r2SCAN+rVV10 on r2SCAN geometries gives Zn_i in CDO (SiCOH), CH3/Si = 2/3 (charge state +2, E_F at midgap, averaged over the lowest-energy site of each cell) (remark: not checked against measurements; the glass is a bond-switching model) a formation energy with μ_Zn = E(bulk Zn) of 3.36 eV and a dissolution energy with respect to a free Zn atom of 1.68 eV.
r2SCAN+rVV10 on r2SCAN geometries predicts that one extra Ru atom in organosilicate glass (SiCOH) with a 1:1 methyl:Si ratio (charge state +1, E_F at midgap, averaged over the lowest-energy site of each cell) (remark: not checked against measurements; the glass is a bond-switching model) has a formation energy with μ_Ru = E(bulk Ru) of 5.02 eV and a dissolution energy with respect to a free Ru atom of -1.65 eV.